DFT results

[HSEsol] YRh3Cu2 (P6/mmm), neutral Cu-on-Rh antisite, 36-atom cell: average DOS within approximately ±0.4 eV of the Fermi level = 0.619 states/eV per atom
[hybrid DFT (HSE06)] intermetallic BaMg₂PtAu (I4mm, no. 107), neutral Pt-on-Au antisite (PtAu), 25 atoms per supercell: average DOS within approximately ±0.4 eV of the Fermi level = 0.343 states/eV per atom
[DFT (r2SCAN)] Ti₂CrCN₂ (I4mm, no. 107), vanadium-for-Cr substitution, V doping level: 11.1% (remark: not the ground state; doubtful): average DOS within approximately ±0.4 eV of the Fermi level = 0.265 states/eV per atom, spin polarization P close to the Fermi level = -16.39 %, net magnetic moment of the simulation cell (spin only) = 17.19 Bohr magnetons, max. atomic spin moment m_s = 2.370 Bohr magnetons
[HISS] intermetallic W₂Ir₃Co₃ (Amm2, no. 38) (remark: doubtful: the cell isn't fully relaxed): average DOS within approximately ±0.4 eV of the Fermi level = 0.274 states/eV per atom, spin polarization P close to the Fermi level = 34.52 %, max. atomic spin moment m_s = 2.131 Bohr magnetons
[OFR2] AuBiOS (Cmme, no. 67), neutral Bi-on-S antisite (BiS), 32 atoms per supercell: average DOS within approximately ±0.4 eV of the Fermi level = 0.163 states/eV per atom
[DFT-PBEsol] magnesium chromium sulfide MgCr₄S₈ (R3̄m, no. 166): average DOS within approximately ±0.4 eV of the Fermi level = 0.540 states/eV per atom, spin polarization P close to the Fermi level = 88.58 %, max. atomic spin moment m_s = 2.554 Bohr magnetons
[DFT (r2SCAN)] intermetallic Pd₇Au₂ (P3̄1m, no. 162), neutral Pd-on-Au antisite (PdAu), 27 atoms per supercell: average DOS within approximately ±0.4 eV of the Fermi level = 1.458 states/eV per atom
[DFT (r2SCAN)] lanthanum cobalt germanide La₅Co₂Ge (Fmmm, no. 69), neutral Ge vacancy (VGe), 32 atoms per supercell: average DOS within approximately ±0.4 eV of the Fermi level = 0.902 states/eV per atom
[HSEsol] intermetallic Sc₄CoPd₂Zn (R3̄m, no. 166), neutral O interstitial defect (Oᵢ), 32 atoms per supercell: average DOS within approximately ±0.4 eV of the Fermi level = 0.451 states/eV per atom
[DFT (r2SCAN)] CSi7 (P-4m2), B substituting for Si (site 2 of 4), 1 in 28: average DOS within approximately ±0.4 eV of the Fermi level = 0.119 states/eV per atom
[DFT-PBEsol] strontium silver copper germanide SrAgCuGe₂ (I4̄m2, no. 119): average DOS within approximately ±0.4 eV of the Fermi level = 0.328 states/eV per atom, Hill-averaged shear modulus G_H = 39.26 GPa, VRH Young's modulus = 100.7 GPa, C11 = 138.6 GPa, C12 = 28.42 GPa, C13 = 57.41 GPa
[DFT (r2SCAN)] intermetallic SrCu₂Al₃ (Cmcm, no. 63), Ga-for-Al substitution (GaAl) (7-fold site), 1 of 12 replaced: average DOS within approximately ±0.4 eV of the Fermi level = 0.218 states/eV per atom
[HSE12s] intermetallic Mg₂Zr₂Ti (I4/mmm, no. 139), neutral Mg vacancy (VMg), 65 atoms per supercell: average DOS within approximately ±0.4 eV of the Fermi level = 0.601 states/eV per atom
[DFT (r2SCAN)] intermetallic MgYCo₃Cu (R3m, no. 160): average DOS within approximately ±0.4 eV of the Fermi level = 0.565 states/eV per atom, spin polarization P close to the Fermi level = -26.23 %, max. atomic spin moment m_s = 1.505 Bohr magnetons, excess enthalpy over a mechanical mixture of F4̄3m MgYCu₄ and F4̄3m MgYCo₄ = -8.798 meV/atom
[DFT (r2SCAN)] La4Zn3Ga (R-3m), Y substituting for La (next to 1 Ga and 7 Zn), 1 in 16: average DOS within approximately ±0.4 eV of the Fermi level = 0.891 states/eV per atom
[rVV10] Sb₆S₂Se₂Te₅ (C2/m, no. 12), As-for-Se substitution (AsSe), As doping level: 16.7%: average DOS within approximately ±0.4 eV of the Fermi level = 0.312 states/eV per atom
[DFT-PBEsol] intermetallic PdZn₃ (C2/m, no. 12): average DOS within approximately ±0.4 eV of the Fermi level = 0.285 states/eV per atom
[hybrid DFT (HSE06)] palladium nickel sulfide PdNi₂S₄ (I4₁/amd, no. 141), neutral S vacancy (VS), 28 atoms per supercell: average DOS within approximately ±0.4 eV of the Fermi level = 0.281 states/eV per atom
[optPBE-vdW] La2Zn7Ga (P-4m2), neutral La vacancy, 30-atom cell: average DOS within approximately ±0.4 eV of the Fermi level = 0.557 states/eV per atom
[HSE03] nickel hafnium phosphide NiHfP₂ (P4/nmm, no. 129), Au-for-Ni substitution (AuNi), 1 of 8 replaced: average DOS within approximately ±0.4 eV of the Fermi level = 0.264 states/eV per atom
[DFT (LDA)] magnesium iron bismuth oxide MgFeBi₂O₆ (R3, no. 146): average DOS within approximately ±0.4 eV of the Fermi level = 0.396 states/eV per atom, spin polarization P close to the Fermi level = -82.83 %, max. atomic spin moment m_s = 1.680 Bohr magnetons
[r2SCAN+SOC] intermetallic Ta₃Mo (P4/nmm, no. 129), neutral Mo vacancy (VMo), 32 atoms per supercell: average DOS within approximately ±0.4 eV of the Fermi level = 1.019 states/eV per atom
[rMS-RPBEl] intermetallic Zr₅ZnSn₃ (P6₃/mcm, no. 193), In-for-Sn substitution (InSn), 1 of 12 replaced: average DOS within approximately ±0.4 eV of the Fermi level = 0.739 states/eV per atom
[HSEsol] yttrium gold silicide Y₂Au₂Si₃ (P2₁/m, no. 11), neutral Si vacancy (VSi) (6-fold site), 28 atoms per supercell: average DOS within approximately ±0.4 eV of the Fermi level = 0.248 states/eV per atom